With r2SCAN+D3(BJ)-ATM, we obtain for ZnGa₂SeSTe₂ (P1) a conduction-band effective mass of 0.17 m₀. With SCAN, we obtain for AlSnO3 (P-31m) a conduction-band effective mass of 0.34 m₀. Calculations on Sr2Ca4TeSeS4 (C2) with mTASK (remark: doubtful) yield a conduction-band effective mass of 0.44 m₀. Calculations on Sc2AlIn3Se6 (Cm) with HSE06 (remark: doubtful: the cells may differ in a second way, such as a distortion that only some of them made, so their differences needn't come from the stated change) yield a conduction-band effective mass of 0.66 m₀. With HSE06, we obtain for Cs2AuInH6 (Cm) a conduction-band effective mass of 1.05 m₀. Calculations on MgCdHgSe₃ (Cm) with HLE16 yield a conduction-band effective mass of 0.20 m₀. With r2SCAN+SOC, we obtain for CuAlSeTe (Cc) a conduction-band effective mass of 0.14 m₀. Calculations on Fr₂BaPbF₆ (R3) with N12 yield a conduction-band effective mass of 0.86 m₀. Calculations on Be₂AuGaSe₄ (I4̄2m) with PBEsol yield a conduction-band effective mass of 0.13 m₀. With PBEsol, we obtain for BaSbAuTe₃ (P2₁/m) (remark: doubtful: the gap is so narrow that the bands may be inverted) a conduction-band effective mass of 0.20 m₀. Calculations on KB₂TaO₆ (R3̄) with r2SCAN+D3(BJ) yield a conduction-band effective mass of 1.05 m₀. Calculations on HfPbGe2O8 (C2/m) with PBEsol yield a conduction-band effective mass of 0.27 m₀. With r2SCAN, we obtain for ordered Cs₂AuSb₀.₅As₀.₅ (Amm2) a conduction-band effective mass of 0.47 m₀. With PBEsol+D3(BJ), we obtain for ordered CdSe₀.₂Te₀.₈ (Imm2) a conduction-band effective mass of 0.06 m₀. With LDA, we obtain for ordered Cd₀.₅Zn₀.₅SnO₂ (Pm) a conduction-band effective mass of 0.20 m₀. With TM, we obtain for CaSb₂ZrO₆ (R3) a conduction-band effective mass of 0.74 m₀.